Computed values

[PBEsol+D3(BJ)] trigonal Au7Ag2 (space group #162) (remark: doubtful: it includes the strain energy of another functional's geometry): formation energy = 0.0 eV per atom